{"formula": "Sr3TeO6", "sg": "R-3", "xc": "GGA-PBEsol", "hole conductivity effective mass (directional harmonic mean) [m_e]": 1.987, "GH [GPa]": 41.91, "Hill-averaged Young's modulus [GPa]": 110.5, "νH": 0.319, "longitudinal wave velocity of the polycrystalline aggregate [km s⁻¹]": 5.385}
{"formula": "CrN", "sg": "I4/mmm", "case": "on the lattice of MoN", "xc": "PBE+D3(BJ)", "remark": "doubtful", "average nearest-neighbor distance ⟨dNN⟩ [Å]": 2.031, "Cr-site bond length averaged over the 4 nearest neighbours [Å]": 2.031}
{"formula": "ScAlO3", "sg": "R3", "xc": "SevenNet-0 (machine-learned potential)", "lowest optical phonon frequency at Γ (imaginary shown as negative) [cm-1]": 186.6}
{"formula": "TaCoAgZn", "sg": "P4mm", "case": "at 8 GPa", "xc": "WC", "density of states N(E) averaged over approximately EF ± 0.2 eV [states/eV per atom]": 0.796}